* Zn2AsBr (I-42d): RS-DDH calculated band-gap energy 2.3 eV
* VTe2 (P-3m1, trigonal): DFT-HSE06 calculated band-gap energy 0.0 eV
* Sn2Se3S (C2, monoclinic): DFT-HSE06 calculated band-gap energy 2.3 eV
* MgGeP2 (I-42d, tetragonal): DFT-HSE06 calculated band-gap energy 2.1 eV; vs expt.: MgGeP2 (sphalerite, F-43m): band gap 2.0 eV
* LiLa2CuO2S2 (P-4m2, tetragonal), (100) biaxial strain, ε = -0.8%: GW (G0W0 from HSE06) calculated band-gap energy 3.5 eV
* Cl (P2_1/c, monoclinic), at p = 4.5 GPa: QSGW calculated band-gap energy 5.3 eV
* MgPtNiZn (I-4m2, tetragonal): rSCAN calculated band-gap energy 0.0 eV
* GaBP2 (P-4m2), +1.2% biaxial strain in the (110) plane: GW (G0W0 from PBE) calculated band-gap energy 1.0 eV
* MgHg2S3 (Cc, monoclinic), +3.6% strain along the [010] axis, no transverse cell relaxation: DFT-PBEsol calculated band-gap energy 0.5 eV
* ScIn2Ga2N5 (R3m, rhombohedral): DFT-HSE06 calculated band-gap energy 1.6 eV
* Ti2ZnCl4 (C2/m, monoclinic), at p = 2 GPa: DFT-HSE06 calculated band-gap energy 0.0 eV
* NaSnH (P2_1/m, monoclinic): DFT-HSE06 calculated band-gap energy 0.4 eV
* Sr2Bi2S7 (Imma, orthorhombic): DFT-PBEsol calculated band-gap energy 0.0 eV
* B4P2AsSb (P3m1): DFT-HSE06 calculated band-gap energy 0.9 eV
* KBaYWO6 (F-43m, cubic): DFT-HSE06 calculated band-gap energy 4.0 eV
* CoRu3Ni4 (P4/mmm, tetragonal): WC calculated band-gap energy 0.0 eV
* In2Ga3P2As3 (Imm2, orthorhombic), (001) biaxial strain, ε = -1%: DFT-HSE06 calculated band-gap energy 1.1 eV
* SrRuP (P4/nmm, tetragonal), (001) biaxial strain, ε = -0.8%: SCAN calculated band-gap energy 0.0 eV
* Mg2HfTiO6 (R3), -1.5% uniaxial strain along [0001]: HISS calculated band-gap energy 6.3 eV
* MgIn2Se4 (I-42m, tetragonal): EV93 calculated band-gap energy 1.7 eV
* Sn2HfSiS2Se6 (Cm, monoclinic): HISS calculated band-gap energy 1.3 eV
* Ta2TiC3 (Immm, orthorhombic): DFT-PBEsol calculated band-gap energy 0.0 eV
* Bi2Te3 (Pnma, orthorhombic): vdW-DF2 calculated band-gap energy 0.5 eV; vs expt.: Bi2Te3 (trigonal, R-3m): band gap 0.13 eV
* Sr4NiPtCu2P4 (Imm2, orthorhombic), (001) biaxial strain, ε = -2%: DFT-HSE06 calculated band-gap energy 0.0 eV
* NiGe3Se2Te2 (Cm): DFT-HSE06 calculated band-gap energy 0.0 eV
* Sc4SnN2Se (P-6m2): DFT-r2SCAN calculated band-gap energy 0.0 eV
* 2H-ScCuO2 (P6_3/mmc, hexagonal), at p = 2.5 GPa: DFT-PBEsol calculated band-gap energy 2.3 eV; vs expt.: ScCuO2 (phase not stated) at ambient pressure: optical gap 3.3 eV
* Mg2SeTe (P4/mmm, tetragonal): DFT-HSE06 calculated band-gap energy 1.4 eV
* CaCdAl8O14 (C2, monoclinic), +1.5% strain along the [010] axis, no transverse cell relaxation: HISS calculated band-gap energy 6.0 eV
* Cu2ZnGeTe4 (I-4, tetragonal), (001) biaxial strain, ε = -1.5%: DFT-r2SCAN (remark: doubtful: the gap is so narrow that the bands may be crossed or inverted) calculated band-gap energy 0.0 eV
* WAu5 (R32, rhombohedral): DFT-r2SCAN calculated band-gap energy 0.0 eV
* half-Heusler MnCoTe, ε_[111] = -3%, uniaxial: optB86b-vdW+SOC calculated band-gap energy 0.0 eV